Computed values

We ran r2SCAN meta-GGA on Ti3Sn2O10 [Cmm2] and found that its net magnetic moment μ is 0.00 μ_B/atom.
We ran r2SCAN meta-GGA on the (1 2 -2) facet of triclinic MnFe4Ga [P-1] and found that its E_vac − EF is 4.56 eV.
We ran derived from r2SCAN and from the RPA on formation and cohesion (on r2SCAN's orbitals) on rock salt tantalum monocarbide [Fm-3m] and found that its ΔEf(RPA) − ΔEf(DFT) is -0.042 eV atom⁻¹.
We ran r2SCAN+rVV10 on the (110) surface of AcBiSe [I4/mmm] and found that its surface formation energy is 0.70 J/m2.